Computed values

We ran PBEsol on the (11-20) facet of intermetallic MoPd3 (R-3m) (8.2 Å thick layer) and found that its mean density of states in a window of roughly ±0.2 eV centred on EF is 1.019 states/eV per atom.

When intermetallic CrIr5 (P-62m) is calculated with HSE06, the mean density of states in a window of roughly ±0.2 eV centred on EF is 0.558 states/eV per atom.

When intermetallic MoAl (P4/nmm) is calculated with PBEsol, the mean density of states in a window of roughly ±0.2 eV centred on EF is 0.479 states/eV per atom and the avg. Fermi velocity vF is 4.242 10⁵ m/s.

We ran HSEsol on the (110) facet of intermetallic Sc4AgZn (P4/mmm) (4.6 Å thick layer) and found that its mean density of states in a window of roughly ±0.2 eV centred on EF is 0.717 states/eV per atom.

We ran r²SCAN+SOC on intermetallic SrPdAuSn2 (P4/nmm) and found that its mean density of states in a window of roughly ±0.2 eV centred on EF is 0.400 states/eV per atom.

When a (10-10) surface slab of intermetallic Pd2AuCuSn4 (film thickness ~11 Å) is calculated with r2SCAN, the mean density of states in a window of roughly ±0.2 eV centred on EF is 0.480 states/eV per atom.

We ran HSE06 on Ba2PtAs2 (C2/m) and found that its mean density of states in a window of roughly ±0.2 eV centred on EF is 0.320 states/eV per atom.

We ran r2SCAN on intermetallic Co3Al4 (R3m) and found that its mean density of states in a window of roughly ±0.2 eV centred on EF is 0.483 states/eV per atom, its spin polarization near the Fermi level is -28.30 % and its largest single-site spin moment (m_max) is 1.807 μ_B.